Simulation summary

RuTlF6 (space group R-3m) by DFT-HSE06 => magnetic moment 0.4 μB/atom
Fe2HfF8 (space group I-42m) by PBEsol+U => magnetic moment 0.7 μB/atom